First-principles data

formula & symmetry & method & average volume per atom [Å³ per atom] \\
\hline
Lu2Au2Sn & P42/mnm & r2SCAN meta-GGA & 22.0 \\
Ga$_{4}$NAs$_{2}$Sb & I-42m & PET-OMat-S+D3(BJ) (machine-learned potential) & 20.5 \\
LaPtPd$_{4}$ & Cmmm & HSE06 hybrid DFT & 18.5 \\
Ti$_{4}$CuAg$_{5}$ & Amm2 & HSE06 hybrid DFT & 16.9 \\